DFT results

According to PBEsol, wz-AlN with La on 25% of all cation sites, ordered into alternate cation layers along c (stress-free, Al36La12N48 cell) (remark: the same calculation in r2SCAN+rVV10 missed its lab check) has a thickness-extensional coupling factor squared, k_t² of 2.5 %.